First-principles data

| Formula | Space group | System | Theory | Force from third-order IFCs as % of that from second-order IFCs at classical thermal displacements | Percent of heat-carrying phonon scattering due to four-phonon processes | Coherences' conductivity κC as a percentage of total lattice thermal conductivity |
|---|---|---|---|---|---|---|
| BiGa2Se4 | P4/nnc, no. 126 | at 300 K | r2SCAN+rVV10 | 17 | 7 | 4 |
| Tb2Te4O11 | C2/c, no. 15 | at 300 K | r2SCAN | 15 | 9 | 17 |
| Y2GeO4(CO3) | P-1, no. 2 | at 600 K | r2SCAN | 19 | 16 | 31 |
| SrYAgSe2S | Cmcm | at 600 K | r2SCAN | 30 | 22 | 21 |